Calculated properties

Q: What does HSE06+D3(BJ) give for trigonal Mo$_{3}$S$_{4}$Te$_{4}$Ti (space group P3m1, #156) (uniaxial strain ∥ [11$\bar{2}$0]: +1%)?
A: The volume per atom is 20.1 A^3/atom.

In experiments on Cs2O (R-3m), the formation enthalpy is -81 kcal/mol (298 K).
Task: estimate the DFT-PBEsol result for tetragonal cesium oxide (Cs$_{2}$O) (space group P4$_{2}$/mnm, #136).
Answer: ΔE$_{f}$ -1.00 eV atom⁻¹

Q: What does DFT-PBEsol give for HfNbTa2C4 (space group P2/m)?
A: The bulk modulus B is 314 GPa.

Task: estimate the DFT-r2SCAN result for tetragonal LaPb$_{3}$Pt (space group I4mm, #107).
Answer: volume per atom 28.7 A^3/atom

Q: What does MACE-MPA-0 (machine-learned potential) give for tetragonal BaCa$_{2}$MgSr$_{2}$ (space group I$\bar{4}$m2, #119)?
A: The polycrystalline shear wave velocity is 1.747 km s⁻¹ and the Debye temperature from elastic constants is 161.6 K.

Q: What does DFT-HSE06 give for orthorhombic Cr$_{2}$V$_{3}$W$_{7}$ (space group Immm, #71) (biaxial ε$_{∥}$ = +1.2%, (100) plane)?
A: The average DOS within approximately ±0.4 eV of the Fermi level is 0.411 states/eV per atom, the strain energy per atom is 5.738 meV per atom and the avg. in-plane stress (+ = tension) is 5.241 GPa.

Q: What does DFT-r2SCAN give for cubic CaCuLaPd (space group F$\bar{4}$3m, #216)?
A: The room-temperature resistivity is 29.0 μΩ cm.

Task: estimate the PET-OMAD-S+D3(BJ) (machine-learned potential) result for HfZr2S2Se4 (space group P3m1) (+1.5% biaxial strain in the (0001) plane).
Answer: lowest zone-centre optic mode frequency (negative when imaginary) 30.21 1/cm

Q: What does DFT-HSE06 give for trigonal Ge$_{4}$PbSi$_{3}$ (space group P3m1, #156)?
A: The average DOS within approximately ±0.2 eV of the Fermi level is 0.110 states/eV per atom.

Task: estimate the rVV10 result for Sc5N4 (space group R-3m) (remark: without LO-TO splitting).
Answer: highest Γ-point phonon frequency 580 1/cm

Task: estimate the DFT-PBEsol result for trigonal lanthanum yttrium oxide (LaYO$_{3}$) (space group P3m1, #156) (biaxial ε$_{∥}$ = -0.75%, (0001) plane).
Answer: lowest zone-centre optic mode frequency (negative when imaginary) 119.5 1/cm, average κ$_{L}$ at 300 K 4.961 W m⁻¹ K⁻¹, in-plane (⊥ c) lattice thermal conductivity at 300 K 4.929 W m⁻¹ K⁻¹, lattice thermal conductivity in the c direction at 300 K 5.024 W m⁻¹ K⁻¹ and orientation-averaged phonon thermal conductivity at 300 K for isotopically pure material 4.962 W m⁻¹ K⁻¹

Q: What does DFT-PBEsol give for monoclinic AsAuTe$_{4}$ (space group C2/m, #12)?
A: The lowest zone-centre optic mode frequency (negative when imaginary) is 47.18 1/cm.

Q: What does DFT-r2SCAN give for trigonal As$_{2}$Fe$_{3}$ (space group P$\bar{3}$m1, #164) (same cell size and shape as Ru$_{3}$As$_{2}$)?
A: The average DOS within approximately ±0.2 eV of the Fermi level is 0.816 states/eV per atom, the spin polarization near the Fermi level is -40.96 % and the largest on-site spin moment is 3.158 μB.

Q: What does DFT-PBEsol give for monoclinic H$_{6}$Hf$_{2}$Te$_{3}$Zr (space group Cm, #8)?
A: The volumetric mass density is 8.612 g/cm^3, the avg. NN distance r$_{NN}$ is 2.224 Å, the unit-cell parameter a is 6.146 Å, the lattice parameter b is 10.64 Å, the lattice constant c is 5.342 Å and the β (conventional cell) is 112.5 °.

Task: estimate the DFT-PBEsol result for CdZn3Se3Te (space group R3m).
Answer: unit-cell parameter a 8.291 Å, lattice constant c 10.11 Å, volumetric mass density 5.571 g/cm^3 and avg. NN distance r$_{NN}$ 2.501 Å

Task: estimate the PET-OMat-S (machine-learned potential) result for tetragonal CaP$_{2}$Pd$_{2}$ (space group P4/mmm, #123).
Answer: bulk modulus B 100 GPa